LDA run on SnGeSb4Te5S3 (Cm) finished: enthalpy of mixing ΔH_mix from the Cm end members SnGeSb4Te8 and SnGeSb4S8 = 25.78 meV atom⁻¹